Calculated properties

Compound; Space group; Case; Theory; CBM effective mass [m0]
Nb3N5; #63; ε_[100] = +3.6%, uniaxial; GGA-PBE; 0.39
In2GeSiO7; #8; under uniaxial strain of -3% in the [100] direction, other dimensions fixed; GGA-PBEsol; 0.31
Nb2LiNaO6; #146; under +2.25% shear between [0001] and [1-100]; GLLB-SC; 1.38
MgSnO2; Imma; -1.2% uniaxial strain along [010]; PBE+D3(BJ); 0.32
GaIn3Sc4N8; #6; -; r²SCAN; 0.26
Sn2GeSiO8; Cmm2; +2% biaxial strain in the (001) plane; WC; 0.20
Al2BaB2O7; #155; -; GGA-PBEsol; 0.54
Hf2BiKO6; #123; -; GGA-PBEsol; 0.44